| Crystal | Symmetry | Case | Theory | Remark | Result |
|---|---|---|---|---|---|
| As2Ba3In2P2 | Cm, monoclinic | (001) biaxial strain, ε = +1.5% | HSE06 | - | longest distance from Ba to its first shell of neighbours 3.840 Å |
| Ba3Bi4Cu2Mg2 | P-3m1, trigonal | (0001) biaxial strain, ε = +2% | r2SCAN | doubtful | longest distance from Ba to its first shell of neighbours 3.666 Å |
| CBTS (BaCu2SnS4) | I222, orthorhombic | P = 2 GPa | HSE06 | - | longest distance from Ba to its first shell of neighbours 3.247 Å; change in volume -5.818 % |
| Ba2HgSbBi | Cmc21 | - | r2SCAN | - | longest distance from Ba to its first shell of neighbours 3.594 Å |
| Ba5YC6 | C2/m | at 1 GPa | PBEsol | doubtful: the result may have an error that comes from the set-up or the analysis | longest distance from Ba to its first shell of neighbours 3.106 Å |
| BaCuZn2 | Cmcm, orthorhombic | (100) biaxial strain, ε = +1% | r2SCAN | - | longest distance from Ba to its first shell of neighbours 3.193 Å; strain normal to the (100) plane -0.677 % |
| Ba2NbO6Sc | Amm2, orthorhombic | - | PBEsol | - | longest distance from Ba to its first shell of neighbours 3.059 Å |
| barium cuprate (BaCuO2) | Cmmm, orthorhombic | uniaxial [010] strain of -0.8% | r2SCAN | - | longest distance from Ba to its first shell of neighbours 2.881 Å; mean transverse strain 0.196 % |
| BaNiPb2 | Cmcm, orthorhombic | uniaxial [100] strain of -0.5% | r2SCAN | - | longest distance from Ba to its first shell of neighbours 3.882 Å; mean transverse strain 0.126 % |
| BaGa2Se4 | Cccm, orthorhombic | (010) biaxial strain, ε = +2.25% | r2SCAN | - | longest distance from Ba to its first shell of neighbours 3.446 Å; strain normal to the (010) plane -1.580 % |
| BaCaHN | P63mc, hexagonal | - | HSE06 | doubtful: two programs disagree under PBEsol | longest distance from Ba to its first shell of neighbours 2.706 Å |
| ordered BaSn0.75Ge2.25 | Cm, monoclinic | uniaxial [001] strain of -1.6% | r2SCAN | - | longest distance from Ba to its first shell of neighbours 4.302 Å; mean transverse strain 0.469 % |
| BaLaZnNbO6 | P1 | - | PBEsol | - | longest distance from Ba to its first shell of neighbours 3.132 Å |
| B2BaGa2O7 | Cmcm, orthorhombic | (001) biaxial strain, ε = -4.5% | HSE06 | - | longest distance from Ba to its first shell of neighbours 2.675 Å; strain normal to the (001) plane 3.601 % |
| BaSr2CaS4 | Cmmm | -1% biaxial strain in the (001) plane | HSE06 | - | longest distance from Ba to its first shell of neighbours 3.123 Å; strain normal to the (001) plane 0.693 % |
| BaCaZn2Sn2 | Imm2 | at 2 GPa | r2SCAN | - | longest distance from Ba to its first shell of neighbours 3.509 Å; change in volume -4.576 % |